HSE06 run on MgCu2SnSe4 (space group Pmn21) finished: computed band gap Eg = 1.06 eV
LDA run on SrRh2Sn2 (101) (space group I4/mmm), 8.2 Å slab finished: computed band gap Eg = 0.00 eV